Calculated properties

Crystal	System	Method	Remark	¹⁷O C_Q [MHz]	Electric-field-gradient (EFG) asymmetry η
InGaZnO4 (amorphous)	O atom (bonded to 2 Ga and 1 Zn at 1.83 to 2.00 Å), defect-free, quenched sample 3	r2SCAN meta-GGA	such values missed their lab check; a learned potential made the glass	6.21	0.36